Computed values

At the HSE06 level, rhombohedral intermetallic Ca2Pt3Sn (R-3m) shows a density of states within about 0.4 eV of the Fermi energy of 0.325 states/eV per atom.

At the SG4 level, a Ge atom occupying an In lattice site in orthorhombic intermetallic Au8Ag3In2 (Cmmm) (substitution level 1/4) shows a density of states within about 0.4 eV of the Fermi energy of 0.308 states/eV per atom.

According to r2SCAN, the neutral N interstitial in cubic VNi3Se4 (vanadium nickel selenide) (P-43m) (32 atoms per supercell) has a density of states within about 0.4 eV of the Fermi energy of 0.724 states/eV per atom.

At the r2SCAN level, triclinic Ta2NbMo3Co15Pt3 (P1) shows a density of states within about 0.4 eV of the Fermi energy of 0.640 states/eV per atom, a near-EF spin polarization of -11.33 % and a largest local magnetic moment (spin contribution) of 1.186 μB.

According to r2SCAN, a neutral vacancy on the Sn sublattice (next to 3 Si and 1 Sn) in monoclinic ordered Sn0.1875Ge0.0625Si0.75 (Cm) (32 atoms per supercell) has a density of states within about 0.4 eV of the Fermi energy of 0.127 states/eV per atom.

According to BLYP, Ti3Pt2NiAl3 (P-62m) has a density of states within about 0.4 eV of the Fermi energy of 0.775 states/eV per atom.

According to r2SCAN, ThSi2-type yttrium disilicide (I4_1/amd) has a density of states within about 0.4 eV of the Fermi energy of 0.412 states/eV per atom.

At the HSE06+D3(BJ) level, orthorhombic Ta2NbWS8 (tantalum niobium tungsten sulfide) (Pmm2) shows a density of states within about 0.4 eV of the Fermi energy of 0.390 states/eV per atom.